Computed values

- TaRuN (P4/nmm): DFT (PBE) lattice constant a 3.023 Å, lattice constant c 7.980 Å
- CdZn2O3 (P3m1), In substituting for Zn (site 1 of 2), 1 in 8: DFT (PBE) lattice constant a 3.397 Å, lattice constant c 8.525 Å, mean distance from the doped site to its 4 nearest neighbours 2.116 Å, change in volume per atom 2.698 %
- TiPtSi (F-43m): PET-OMAD-S (machine-learned potential) volume 16.6 Å³/atom
- HfN(10-10) (P6_3/mmc), slab thickness = 13.6 Å: LDA (VWN) computed band gap 0.00 eV; vs experimental value: bulk HfN (Fm-3m): band gap = 0 eV (a metal, no gap)
- ordered LiI0.75Cl0.25 (Pm-3m): DFT (PBE) (remark: doubtful: the cell and its end members may not have kept one structure) energy of mixing from LiCl and LiI in the Fm-3m structure 49.80 meV/atom
- SnPbSeTe(100) (P4/nmm), slab thickness = 4.4 Å: DFT (PBEsol) surface energy 0.26 J/m2
- Sn2BiNbO6 (R3): r2SCAN+rVV10 lattice constant a 5.551 Å, lattice constant c 19.71 Å, density 6.017 g/cm³, mean distance to the nearest neighbour 2.063 Å, mean spacing of the layers 6.572 Å
- ZrSiO4, (001) film, about 13 Å thick, with S for the outermost O: r2SCAN+D3(BJ)-ATM electron affinity 4.54 eV